Calculations on TaV2W2Mo (Amm2) with DFT (PBEsol) yield a formation energy of -0.1 eV/atom.

With HSE06 hybrid DFT, we obtain for SrCo2Al9 intermetallic (P6/mmm) (remark: doubtful: it includes the strain energy of another functional's geometry) a formation energy of -0.4 eV/atom.

With DFT (PBEsol), we obtain for NbV3C4 (niobium vanadium carbide) (Pmm2) a formation energy of 0.1 eV/atom.

Calculations on TiNi2Al9 intermetallic (P-1) with optB86b-vdW (remark: doubtful: it includes the strain energy of another functional's geometry) yield a formation energy of -0.2 eV/atom.

With WC, we obtain for CsKIn2Cl6 (R3) a formation energy of -1.5 eV/atom.

Calculations on Sc6YN7 (scandium yttrium nitride) (I4/mmm) with HSE06 hybrid DFT yield a formation energy of -2.0 eV/atom.

Calculations on GdPdZn2Al intermetallic (Imm2) with HSE06 hybrid DFT yield a formation energy of -0.6 eV/atom.

With HSE06 hybrid DFT, we obtain for NiPt2 intermetallic (I4/mmm) a formation energy of -0.3 eV/atom.